Simulation summary

NH2-terminated α-cristobalite SiO2(101) (4.9 NH2/nm²), reaction BuSH → SBu* + H* (by S-H scission, opening one of the surface's Si-O bonds; BuSH = butanethiol), supercell area 1.63 nm², p_gas = 10 Pa / transition-state theory on r2SCAN+rVV10 (remark: this method missed its lab check on sticking probabilities; the slab has a lower form; the surface is metastable, as it has a lower form; with estimated vibrations) / log10 A (s⁻¹), reaction from the adsorbed state, 250 °C: 10.8 / log k (base 10, k in s⁻¹) for the surface reaction from the adsorbed state at 250 °C: -8.1
clean TiN(100) surface, reaction [C4H7O]* + Ru(chd)(CO)3 → [C4H7O]Ru(chd)(CO)2* + CO (Ru(chd)(CO)3 = tricarbonyl(1,3-cyclohexadiene)ruthenium) at a full inhibitor layer of butanal (bound by butanal → C4H7O* + ½ H2; 5.6 per nm²), less one molecule per cell,, supercell area 1.78 nm², p_gas = 10 Pa / transition-state theory on r2SCAN+rVV10 (remark: not checked against measurements; its electronic state is in doubt; with estimated vibrations) / log10 A (s⁻¹), reaction from the adsorbed state, 250 °C: 11.3 / log k (base 10, k in s⁻¹) for the surface reaction from the adsorbed state at 250 °C: -12.2
disordered RuO2 adlayer on Ru(0001) with surface OH coverage of 3.8 per nm² (model of native RuOx on Ru), reaction TiCl4 → TiCl3* + Cl*, supercell area 1.57 nm², p_gas = 10 Pa / transition-state theory on r2SCAN+rVV10 (remark: this method missed its lab check on sticking probabilities; a lower path may exist; a structure isn't fully relaxed; its electronic state is in doubt; one patch of a glass that a learned potential made; the reference surface relaxed to a lower form) / log10 A (s⁻¹), reaction from the adsorbed state, 250 °C: 13.2 / log k (base 10, k in s⁻¹) for the surface reaction from the adsorbed state at 250 °C: 3.0
clean Ru(0001), reaction Ru(chd)(CO)3 → Ru(chd)(CO)2* + CO* (Ru(chd)(CO)3 = tricarbonyl(1,3-cyclohexadiene)ruthenium) at a full inhibitor layer of acetic acid (bound by AcOH → C2H3O2* + ½ H2; 7.6 per nm²), less one molecule per cell,, supercell area 1.57 nm², p_gas = 10 Pa / transition-state theory on r2SCAN+rVV10 (remark: not checked against measurements; from a constrained structure, not a true saddle; the inhibitors move aside, over an unknown barrier; with estimated vibrations) / log10 A (s⁻¹), reaction from the adsorbed state, 250 °C: 10.2 / log k (base 10, k in s⁻¹) for the surface reaction from the adsorbed state at 250 °C: -15.8
clean Mo(110), reaction MoOF4 → MoF4* + O* at a full inhibitor layer of aniline (bound by aniline → C6H6N* + ½ H2; 2.6 per nm²), supercell area 1.54 nm², p_gas = 10 Pa / transition-state theory on r2SCAN+rVV10 (remark: not checked against measurements; an unconfirmed saddle; each molecule is taken to wait as the bound ion; the adsorbed precursor is ionized, so this holds only at about one per cell; with estimated vibrations) / log10 A (s⁻¹), reaction from the adsorbed state, 400 °C: 12.0 / log k (base 10, k in s⁻¹) for the surface reaction from the adsorbed state at 400 °C: 3.7
hydroxylated (-111) surface of monoclinic ZrO2, with 4.5 bridging OH groups per nm², reaction O-H* + MoO2Cl2 → O-MoOCl2(OH)*, supercell area 1.33 nm², p_gas = 10 Pa / transition-state theory on r2SCAN+rVV10 (remark: this method missed its lab check on sticking probabilities; includes a rearrangement of the surface; with estimated vibrations) / log10 A (s⁻¹), reaction from the adsorbed state, 250 °C: 12.3 / log k (base 10, k in s⁻¹) for the surface reaction from the adsorbed state at 250 °C: 1.2
amorphous Al2O3 with 7.2 OH per nm², reaction O-H* + Ru(tmm)(CO)3 → O-Ru(CO)3(tmm·H)* (Ru(tmm)(CO)3 = tricarbonyl(trimethylenemethane)ruthenium) at a full inhibitor layer of butylphosphonic acid (bound by BuPO3H2 + OH* → PC4H10O3* + H2O; 5.4 per nm²), 1.11 nm² cell, gas at 10 Pa / transition-state theory on r2SCAN+rVV10 (remark: not checked against measurements; a structure isn't fully relaxed; from a constrained structure, not a true saddle; one patch of a glass that a learned potential made; the reference layer relaxed to a lower form; the slab has a lower form; with estimated vibrations) / log10 A (s⁻¹), reaction from the adsorbed state, 250 °C: 12.0 / log k (base 10, k in s⁻¹) for the surface reaction from the adsorbed state at 250 °C: -118.1
clean W(110), reaction HfCp(NMe2)3 → Hf(C5H5)(NMe2)2* + NMe2* (HfCp(NMe2)3 = (cyclopentadienyl)tris(dimethylamido)hafnium) at a full inhibitor layer of butyl(dimethylamino)dimethylsilane (bound by SiMe2(nBu)(NMe2) → SiC8H20N* + ½ H2; 2.0 per nm²), less one molecule per cell,, supercell area 1.48 nm², p_gas = 10 Pa / transition-state theory on r2SCAN+rVV10 (remark: not checked against measurements; from a constrained structure, not a true saddle; the top may be a constrained point on the way into the layer; with estimated vibrations) / log10 A (s⁻¹), reaction from the adsorbed state, 250 °C: 8.2 / log k (base 10, k in s⁻¹) for the surface reaction from the adsorbed state at 250 °C: 3.0